Calculations on a surface Ti atom (bonded to 5 O, and to Si of the adsorbate; 1.2 Å below the adsorbate-free surface's top heavy atom) beside the adsorbed product of the step Si2Cl6 → SiCl3* + SiCl3* (SiCl3 = trichlorosilyl) on pristine rutile TiO₂(110) (surface concentration Γ = 0.87 nm⁻²) with r2SCAN+rVV10 (remark: the product may have lower forms) yield a shortest bond length Ti-O of 1.92 Å, a longest bond length Ti-O of 2.07 Å and a bond length Ti-Si (to the adsorbate) of 2.69 Å.